r2SCAN+rVV10 predicts that w-Al0.67Sc0.33N with 12.5% O on the anion sublattice and 4.17% compensating vacancies on the cation sublattice (no applied stress, one SQS realization with cell contents Al30Sc16N42O6) (remark: not checked against measurements) has a unit-cell edge length a of 3.271 Å and a unit-cell dimension along the c axis of 4.958 Å.